We ran r²SCAN+rVV10 on the (211) surface plane of Li$_2$Ag$_8$Pb$_5$Mg$_5$S$_{20}$ (space group No. 82) (remark: may be polar) and found that its surface energy per unit area is 0.6 J/m².